Simulation summary

With ωB97X-D3(BJ), we obtain for the product complex of the gas-phase ligand exchange IrCl3 + Al(CH3)3 → Ir(CH3)Cl2 + Al(CH3)2Cl (triplet) a bond order (Mayer) of the additional Cl···Al bonding interaction between the reactants of 0.94, a net Hirshfeld charge on the first reactant moiety of -0.21 e and a sum of atomic spin populations over the first reactant of 1.89.